Calculated properties

At the r2SCAN meta-GGA level, a (001)-oriented CaNiGa4 surface (No. 51) (20.5 Å thin film) shows an average DOS within approximately ±0.2 eV of the Fermi level of 0.247 states/eV per atom.
According to HSE12+SOC, a (110)-oriented ordered W1.5Mo0.5Cr surface (No. 123) (4.3 Å thin film) has an average DOS within approximately ±0.2 eV of the Fermi level of 0.624 states/eV per atom.
At the TM level, Ga2Sn2Bi (I4/mmm) shows an average DOS within approximately ±0.2 eV of the Fermi level of 0.576 states/eV per atom.
At the DFT (PBEsol) level, the (010) surface of HfNb2MoC4 (C2/m) (7.9 Å film) shows an average DOS within approximately ±0.2 eV of the Fermi level of 0.528 states/eV per atom.
According to DFT (PBEsol), a (100)-oriented Pd4AuIn surface (No. 12) (12.6 Å thin film) has an average DOS within approximately ±0.2 eV of the Fermi level of 0.605 states/eV per atom.
According to r2SCAN meta-GGA, a (001)-oriented PdAu2In6 surface (No. 71) (13.7 Å thin film) has an average DOS within approximately ±0.2 eV of the Fermi level of 0.423 states/eV per atom.
According to vdW-DF2, the (100) surface of LaIrRhSnP (P4/nmm) (4.1 Å film) has an average DOS within approximately ±0.2 eV of the Fermi level of 0.607 states/eV per atom.
At the AM05 level, a (101)-oriented CaZr4Zn5 surface (No. 123) (9.9 Å thin film) shows an average DOS within approximately ±0.2 eV of the Fermi level of 0.944 states/eV per atom.
At the DFT (PBEsol) level, a (001) film of Ti2Co7 (approx. thickness 12 Å, Cu instead of the outermost Co) shows an average DOS within approximately ±0.2 eV of the Fermi level of 1.106 states/eV per atom, a degree of spin polarisation around E_F of -36.39 % and a largest on-site spin moment of 1.223 μB.
At the HSE06 hybrid DFT level, a (110)-oriented AuAgSb surface (No. 216) (13.6 Å thin film) shows an average DOS within approximately ±0.2 eV of the Fermi level of 0.345 states/eV per atom.
According to optB88-vdW, a (110) film of ScAu (about 14 Å thick, with Li for the outermost Sc) has an average DOS within approximately ±0.2 eV of the Fermi level of 0.600 states/eV per atom.
At the HSEsol level, the (11-20) surface of Sc2ZrN2 (R-3m) (9.6 Å film) shows an average DOS within approximately ±0.2 eV of the Fermi level of 0.403 states/eV per atom.
According to HSE06 hybrid DFT, a (110)-oriented AgCuSn surface (No. 216) (8.6 Å thin film) (remark: doubtful) has an average DOS within approximately ±0.2 eV of the Fermi level of 0.247 states/eV per atom.
At the DFT (PBEsol) level, a (110)-oriented Zr3RhN surface (No. 63) (9.4 Å thin film) shows an average DOS within approximately ±0.2 eV of the Fermi level of 0.848 states/eV per atom.
At the r2SCAN meta-GGA level, BaGa3Al (No. 107) shows an average DOS within approximately ±0.2 eV of the Fermi level of 0.260 states/eV per atom.
According to r2SCAN meta-GGA, a (010)-oriented MgNi2As surface (No. 63) (9.6 Å thin film) has an average DOS within approximately ±0.2 eV of the Fermi level of 0.329 states/eV per atom.
At the rMS-RPBEl level, a (001) film of IrRh2 (about 11 Å thick) shows an average DOS within approximately ±0.2 eV of the Fermi level of 1.205 states/eV per atom.
According to BEEF-vdW, Sc3Zn4Al2 (No. 12) has an average DOS within approximately ±0.2 eV of the Fermi level of 0.690 states/eV per atom.
According to r²SCAN+D3(BJ), a (110)-oriented Zr2NbIn surface (No. 123) (9.9 Å thin film) has an average DOS within approximately ±0.2 eV of the Fermi level of 1.229 states/eV per atom.
According to r2SCAN meta-GGA, a (010)-oriented Cu4ZnAl surface (No. 12) (3.5 Å thin film) (remark: doubtful) has an average DOS within approximately ±0.2 eV of the Fermi level of 0.504 states/eV per atom.
At the HSE06 hybrid DFT level, a (001)-oriented Ru4Ni surface (No. 71) (6.5 Å thin film) shows an average DOS within approximately ±0.2 eV of the Fermi level of 0.637 states/eV per atom.
According to r2SCAN meta-GGA, Nb3VN4 (No. 156) has an average DOS within approximately ±0.2 eV of the Fermi level of 0.374 states/eV per atom.
At the DFT (PBEsol) level, a (010)-oriented ordered Ta0.5Nb0.5Co surface (No. 11) (7.8 Å thin film) shows an average DOS within approximately ±0.2 eV of the Fermi level of 0.982 states/eV per atom.
According to WC, the (110) surface of V2RhPt3 (Pmm2) (4.4 Å film) has an average DOS within approximately ±0.2 eV of the Fermi level of 0.938 states/eV per atom.